Simulation summary

Q: What does r2SCAN+rVV10 give for bis(cyclopentadienyl)cobalt adsorbed on a full inhibitor layer of aniline (bound by aniline → C6H6N* + ½ H2; 5.4 per nm²) on bare copper(111) (surface cell area 1.48 nm²)?
A: The nearest molecule-to-inhibitor H-H distance is 2.20 Å, the precursor Co height relative to the top of the undisturbed layer (highest heavy atom) is 3.7 Å and the net Bader charge of the adsorbed molecule is 0.27 e.

Q: What does PBEsol (partly with r2SCAN force constants) + T-matrix and Boltzmann transport give for Nb on In's site in zinc-blende InP [F-43m] (charge +2, no free-carrier scattering, 1e20 defects/cm³) (remark: the same calculation in r2SCAN missed its lab check on dopants that give free carriers; the defect's scattering is probably a little low; from a small supercell, whose images affect the defect strongly)?
A: The average rate of phonon scattering by defects at 0.5 THz is 0.11 ns⁻¹, the average rate of phonon scattering by defects at 1 THz is 3.7 ns⁻¹, the average rate of phonon scattering by defects at 1.5 THz is 44 ns⁻¹, the average rate of phonon scattering by defects at 2 THz is 70 ns⁻¹ and the average rate of phonon scattering by defects at 3 THz is 30 ns⁻¹.

Task: estimate the rev-vdW-DF2//r2SCAN+rVV10 result for the etch reaction ScF3(s) + HCOOH(g) → ScF2(HCOO)(g) + HF(g) of bulk solid phase of ScF₃ [Pm-3m] (remark: only r2SCAN+rVV10 has a lab check's verdict).
Answer: ΔE_overall per atom removed 2.95 eV

Q: What does RPBE//rev-vdW-DF2 give for CH₂C(O)CHC(CH₂)O* dissociation to CH₂C(O)CHC(CH)O* + H* at the (111) surface of rhodium?
A: The activation barrier relative to the adsorbed reactant is 0.99 eV.

Task: estimate the LAK on r2SCAN geometries result for In2O3 (Ia-3) with Al on 6.25% of the In sites (1.9×10²¹ cm⁻³) (periodic array of neutral dopants, site beside 6 O, at the undoped r2SCAN lattice, site symmetry -3, no spin-orbit coupling) (remark: the same calculation in HSE06 missed its lab check; another form is close in energy, and other methods may prefer it; other states lie between the host-like edges).
Answer: calculated shift in bandgap energy from the undoped to the doped crystal (host-like band edges) -0.005 eV

Q: What does HSE give for a Si vacancy with added 2 H near the interface of SiO2 on Si(001) (model 3) (3.4 Å from interface 1 on the Si side) (remark: one site in one model)?
A: The net spin magnetic moment in charge state +1 is 1 μ_B and the largest Hirshfeld atomic magnetic moment, on Si, in charge state +1 is 0.17 μ_B.

Q: What does harmonic transition-state theory on optB88-vdW//rev-vdW-DF2 give for the reaction Ru(cymene)(chd)* + O* → Ru(cyclo[C(C(CH3)2)CHCHC(CH3)CHCH])(chd)* + OH* on Ru(0001) (chd: 1,3-cyclohexadiene, cymene: p-cymene) (remark: the same calculation in rev-vdW-DF2 missed its lab check on barriers; a bond is so stretched that an adsorbate may be little more than its pieces)?
A: The log₁₀(k_−1/s⁻¹), reverse step, per site with θ = 1 for each reacting adsorbate, T = 300 °C is -12.1.

Task: estimate the transition-state theory on r2SCAN+rVV10 result for the reaction Si-O + NH3 → Si-NH2 + H-O of one molecule with one Si-O bond in glassy SiO₂ (one representative site, d(Si–O) = 1.63 Å, ∠Si–O–Si = 126°, attacked Si bound to 4 O, leaving O to 2 Si) (remark: not checked against measurements; a learned potential made the glass; other bonds change too; no tunnelling or back reaction).
Answer: common logarithm of the rate per bond in s⁻¹ at sorption equilibrium with 1 bar of gas at 400 °C -8.5 and common logarithm of the rate per bond in s⁻¹ at sorption equilibrium with 1 bar of gas at 900 °C -2.8